{"formula": "ordered Sn0.25Ge0.25Si0.5O2", "sg": "C2", "xc": "DFT (r2SCAN)", "volume [Å³/atom]": 15.1}